Within rev-vdW-DF2, WMo2S3Se3 (space group Cm) is found to have a computed band gap of 0.87 eV.
AlP$_{5}$N$_{5}$As (space group P$\bar{6}$m2) was studied in HSE06+D3(BJ), where its computed band gap equals 0.00 eV.